K₂PdC₂ (10-10) surface [P-3m1, trigonal], slab: large; the study of adsorption in HSE06+D4 (starting from r²SCAN's structures); adsorption energy of H by HSE06+D4: 0.61 eV
Ba3MoO6 [P21/c], (11-2) surface; the study of adsorption in HSE06+D4 (starting from r²SCAN's structures); adsorption energy of H by HSE06+D4: -1.00 eV
MnFe2S4 [I-4], (001) surface, slab: large; the study of adsorption in HSE06+D4 (starting from r²SCAN's structures); adsorption energy of H by HSE06+D4: -0.54 eV
Ti3C2N [Immm], (001) surface; the study of adsorption in HSE06+D4 (starting from r²SCAN's structures); adsorption energy of H by HSE06+D4: -0.20 eV; adsorption energy of Cl by HSE06+D4: -0.89 eV; adsorption energy of H less that of Cl by HSE06+D4: 0.69 eV
CaCu₃Al₂ (101) surface [Pnma, orthorhombic]; the study of adsorption in HSE06+D4 (starting from r²SCAN's structures); adsorption energy of H by HSE06+D4: -0.74 eV; adsorption energy of N by HSE06+D4: -0.85 eV; adsorption energy of H less that of N by HSE06+D4: 0.11 eV
IrCu (001) surface [P4/nmm, tetragonal]; the study of adsorption in HSE06+D4 (starting from r²SCAN's structures) (remark: on one of two sides that nearly tie); adsorption energy of H by HSE06+D4: -0.19 eV; adsorption energy of H less that of CO by HSE06+D4: 0.97 eV
Zr₁₅WN₁₆ (10-10) surface [P-6m2, hexagonal]; the study of adsorption in HSE06+D4 (starting from r²SCAN's structures) (remark: on one of two sides that nearly tie); adsorption energy of H by HSE06+D4: -1.10 eV; adsorption energy of H less that of N by HSE06+D4: 0.53 eV
Ti5Mo2Zn2C6 [P-3m1], (0001) surface; the study of adsorption in HSE06+D4 (starting from r²SCAN's structures); adsorption energy of H by HSE06+D4: -0.43 eV
MoGaAl (010) surface [Cmcm, orthorhombic]; the study of adsorption in HSE06+D4 (starting from r²SCAN+rVV10's structures); adsorption energy of H by HSE06+D4: -0.39 eV
Hf₂Si₃As (010) surface [Cmcm, orthorhombic]; the study of adsorption in HSE06+D4 (starting from r²SCAN's structures); adsorption energy of H by HSE06+D4: -0.53 eV; adsorption energy of OH by HSE06+D4: 0.09 eV; adsorption energy of H less that of OH by HSE06+D4: -0.62 eV
NbN (001) surface [P4/nmm, tetragonal]; the study of adsorption in HSE06+D4 (starting from r²SCAN's structures); adsorption energy of H by HSE06+D4: -0.17 eV